First-principles data

rev-vdW-DF2 predicts that the reaction H₂O* + F* → HF* + OH* on the Ir(211) surface (remark: the saddle is mainly another motion than the bond's breaking) has a transition-state O–H bond length for the bond being broken of 1.08 Å, a H-F separation at the saddle point for the nascent bond of 1.33 Å, an imaginary frequency of the transition state (magnitude, rigid slab) of 108 cm-1, a net Bader charge of the adsorbate at the transition state of -0.54 e and a ZPE correction to Ea,fwd of -0.03 eV. rev-vdW-DF2 gives the bond scission of adsorbed HCOOH that gives HCOO* and H* on molybdenum (110) a transition-state O–H bond length for the bond being broken of 1.27 Å, an imaginary frequency of the transition state (magnitude, rigid slab) of 1339 cm-1, a net Bader charge of the adsorbate at the transition state of -1.17 e and a ZPE correction to Ea,fwd of -0.19 eV. rev-vdW-DF2 gives the reaction CH₃CH₂OH* + F* → CH₃CH₂O* + HF* on the Rh(111) surface a transition-state O–H bond length for the bond being broken of 2.09 Å, a H-F separation at the saddle point for the nascent bond of 0.95 Å, an imaginary frequency of the transition state (magnitude, rigid slab) of 166 cm-1, a net Bader charge of the adsorbate at the transition state of -0.47 e and a ZPE correction to Ea,fwd of -0.06 eV. rev-vdW-DF2 predicts that the bond scission of adsorbed CCOH that gives CCO* and H* on ruthenium (10-15) has a transition-state O–H bond length for the bond being broken of 1.43 Å, an imaginary frequency of the transition state (magnitude, rigid slab) of 1290 cm-1, a net Bader charge of the adsorbate at the transition state of -0.86 e and a ZPE correction to Ea,fwd of -0.20 eV. rev-vdW-DF2 gives the reaction Hdmap* → dmap* + H* on Cu(111) (Hdmap: 1-dimethylamino-2-propanol, dmap: 1-dimethylamino-2-propoxide) a transition-state O–H bond length for the bond being broken of 1.48 Å, an imaginary frequency of the transition state (magnitude, rigid slab) of 1055 cm-1, a net Bader charge of the adsorbate at the transition state of -0.40 e and a ZPE correction to Ea,fwd of -0.20 eV.